First-principles data

GAM predicts that Ru2Ni3Al5 (space group Cmmm) has a density of states within about 0.2 eV of the Fermi level of 0.494 states/eV per atom. SevenNet-l3i5 (machine-learned potential) gives the InAl2As2Sb (1 0 0) surface (space group I-4m2) (8.5 Å film) a surface energy of 0.5 J/m2.